DFT results

TiMo3Se2Te6 [P3m1], on the lattice of ZrMo3Se2Te6 | DFT-HSE06 | calculated VBM–CBM gap 0.00 eV
YIn3AlN5 [Imm2] | DD-PBE0 | calculated VBM–CBM gap 1.28 eV
Ag3AuCd2O8 [P-1], ε_biax = -3.6% in the (010) plane | DFT-r2SCAN | calculated VBM–CBM gap 0.97 eV
iridium monoboride [Cmcm], ε_biax = +3% in the (010) plane | WC | calculated VBM–CBM gap 0.00 eV
BaSCl [C2/m] | sX-LDA | calculated VBM–CBM gap 2.83 eV
Ba3Sc4O9 [R-3] | DFT-HSE06 | calculated VBM–CBM gap 5.26 eV
Cd3SbI3 [Pm-3m] | DFT-PBEsol | calculated VBM–CBM gap 0.00 eV
CdMn3Se2Te2 [R3m], at 0.5 gigapascals | PBEsol+DMFT (remark: not the ground state) | calculated VBM–CBM gap 0.58 eV